Computed values

Q: What does PBEsol give for rhombohedral AgSbTeSe [No. 160] (remark: doubtful)?
A: The density of states N(E) averaged over approximately E_F ± 0.2 eV is 0.184 states/eV per atom.

Q: What does PBEsol give for hexagonal TaNb2N3 [No. 187]?
A: The density of states N(E) averaged over approximately E_F ± 0.2 eV is 0.093 states/eV per atom.

Task: estimate the PBE result for trigonal MnFeTe2 [No. 164] (uniaxial [0001] strain of +1%) (remark: doubtful).
Answer: density of states N(E) averaged over approximately E_F ± 0.2 eV 0.467 states/eV per atom and near-E_F spin polarization 37.28 %

Task: estimate the SCAN result for tetragonal Ba2NbTiO6 [No. 123].
Answer: density of states N(E) averaged over approximately E_F ± 0.2 eV 0.204 states/eV per atom

Q: What does PBE+D3(BJ) give for trigonal HfSnSe3Te [No. 156]?
A: The density of states N(E) averaged over approximately E_F ± 0.2 eV is 0.129 states/eV per atom.

Task: estimate the LDA result for tetragonal Pt4AgCuIn2 [No. 123].
Answer: density of states N(E) averaged over approximately E_F ± 0.2 eV 0.239 states/eV per atom

Q: What does PBEsol give for rhombohedral Ti3V2CN4 [No. 160] (shear strain of +5.4% between the [0001] and [1-100] directions)?
A: The density of states N(E) averaged over approximately E_F ± 0.2 eV is 0.482 states/eV per atom, the total energy per atom referenced to zero strain is 19.46 meV per atom and the shear stress is 12.87 GPa.

Q: What does PBEsol give for orthorhombic SnZn2Se3 [No. 71]?
A: The density of states N(E) averaged over approximately E_F ± 0.2 eV is 0.231 states/eV per atom.